First-principles data

adsorbed Si3H8 splitting into adsorbed SiH3SiH2 and adsorbed SiH3 on the Si-terminated (10-12) facet of TaSi2, precovered with 7.9 CH3 nm⁻², periodic surface cell of 1.53 square nanometres
functional: r2SCAN+rVV10//rev-vdW-DF2
remark: the same calculation in rev-vdW-DF2 missed its lab check on clean surfaces' barriers; the layer has a lower arrangement that the search missed; the surface itself rearranges; counts from the reactant's rearranged layer; the top may be too high, as its layer is in a higher form than the reactant's; it binds differently on the clean surface; the clean surface's value is doubtful; further bonds break past the saddle
energy of the transition state less that on the clean surface, both relative to the gas: 2.09 eV

step Cu(acac)2* → Cu(CH3C(O)CHC(CH2)O)(acac)* + H* on an Al-terminated θ-CuAl2(001) slab carrying 2.7 preadsorbed CH3CH(CH2)CH3 per nm², 1.83 nm² cell, acac: acetylacetonate
functional: RPBE//rev-vdW-DF2
remark: the surface itself rearranges; the layer rearranges into a higher form than its reference, and a lower one may exist; the search may have missed a lower arrangement of the layer; the clean surface was searched harder than the layer
energy of the transition state less that on the clean surface, both relative to the gas: 2.29 eV

the reaction NH3* → NH2* + H* on Rh(211) precovered with 1.7 (MeCp) per nm², 1.78 nm² cell
functional: rev-vdW-DF2
remark: this method missed its lab check on clean surfaces' barriers; the layer has a lower arrangement that the search missed; the clean surface's cell may differ in width
energy of the transition state less that on the clean surface, both relative to the gas: 0.32 eV

Ti(CH3)Cl3* → TiCl3* + CH3* on Ti-precovered, Al-terminated Al3Ti(110) (17.9 Ti/nm²), periodic surface cell of 1.4 square nanometres
functional: r2SCAN+rVV10//rev-vdW-DF2
remark: the same calculation in rev-vdW-DF2 missed its lab check on clean surfaces' barriers; the saddle has no imaginary mode on a rigid slab; the surface itself rearranges; may include the slab's own magnetism; the clean surface was searched harder than the layer
energy of the transition state less that on the clean surface, both relative to the gas: -4.74 eV

H2O2* → OOH* + H* on Cp-precovered Mo(110) (2.3 Cp/nm²), periodic surface cell of 1.75 square nanometres
functional: optB88-vdW//rev-vdW-DF2
remark: the same calculation in rev-vdW-DF2 missed its lab check on clean surfaces' barriers; only an estimate, as no saddle converged; a reactant or product has no intact minimum; the clean surface's cell may differ in width; the clean surface's value is doubtful
energy of the transition state less that on the clean surface, both relative to the gas: -0.72 eV

reaction Ru(CH2CHCH2)2(cod)* → Ru(CH2CHCH2)2* + cod* on Ru(0001) precovered with 7.5 O per nm², 1.59 nm² cell, cod: 1,5-cyclooctadiene
functional: rev-vdW-DF2
remark: this method missed its lab check on clean surfaces' barriers; the clean surface's value is doubtful; it binds differently on the clean surface
energy of the transition state less that on the clean surface, both relative to the gas: 0.03 eV

the reaction H2* → 2 H* on Ir(111) precovered with 5.8 N per nm², 1.03 nm² cell
functional: RPBE//rev-vdW-DF2
remark: the saddle is mainly another motion than the bond's breaking; the clean surface's value is doubtful
energy of the transition state less that on the clean surface, both relative to the gas: -0.02 eV

the reaction Ti(N(CH3)2)3(Cp)* → Ti(N(CH3)2)3* + (Cp)* on Si-terminated C54-TiSi2(111) precovered with 4.4 I per nm², 1.82 nm² cell
functional: rev-vdW-DF2
remark: this method missed its lab check on clean surfaces' barriers; the layer rearranges into a higher form than its reference, and a lower one may exist; only an estimate, as no saddle converged; it binds differently on the clean surface
energy of the transition state less that on the clean surface, both relative to the gas: 1.00 eV

the reaction Pt(CH3)3(Cp)* → Pt(CH3)3* + (Cp)* on Si-terminated PtSi(011) (axes b < a < c) precovered with 17.7 Pt per nm², 1.58 nm² cell
functional: RPBE//rev-vdW-DF2
remark: the barrier may be far too high, as the path may not begin at the reactant's lowest pose; the surface itself rearranges; the clean surface's value is doubtful; it binds differently on the clean surface
energy of the transition state less that on the clean surface, both relative to the gas: -0.19 eV

reaction Ni(EtCp)2* → Ni(cyclo[C(CHCH3)CHCHCHCH])(EtCp)* + H* on Ni/Si-terminated NiSi(111) precovered with 7.8 Ni per nm², periodic surface cell of 1.54 square nanometres
functional: rev-vdW-DF2
remark: this method missed its lab check on clean surfaces' barriers; the clean surface was searched harder than the layer; it binds differently on the clean surface
energy of the transition state less that on the clean surface, both relative to the gas: -0.60 eV

reaction SiH* → H* + Si* on Si-terminated Mo3Si(110) precovered with 8.9 C per nm², periodic surface cell of 1.35 square nanometres
functional: rev-vdW-DF2
remark: this method missed its lab check on clean surfaces' barriers; the barrier may be far too high, as the path may not begin at the reactant's lowest pose; the surface itself rearranges; the layer rearranges into a higher form than its reference, and a lower one may exist; may include a further rebuilding of the surface
energy of the transition state less that on the clean surface, both relative to the gas: 1.22 eV

dissociation of adsorbed Si2H6 into SiH3SiH2* and H* on the Co/Si-terminated (100) surface of CoSi at an EtCp precoverage of 1.9 nm⁻², periodic surface cell of 1.56 square nanometres
functional: rev-vdW-DF2
remark: this method missed its lab check on clean surfaces' barriers; the clean surface's value is doubtful; the clean surface's cell may differ in width
energy of the transition state less that on the clean surface, both relative to the gas: -0.07 eV